DFT results

When an O vacancy with added H and OH near the interface of nitrided SiO2 on the polar faces of 4H-SiC (nitrided SiO$_2$/4H-SiC(0001) Si-face interface 1, 0.9 Å into the amorphous SiO$_2$) is calculated with TASK (remark: one site in one model; one charge is only metastable; a lower structure may be missing; its rebonding leaves an atom further out short of a bond; the defect moves or rebonds away from this site; the same calculation in HSE06 missed its lab check), the thermodynamic charge-state transition energy (+1/0) measured from the valence band top of 4H-SiC is -0.77 eV.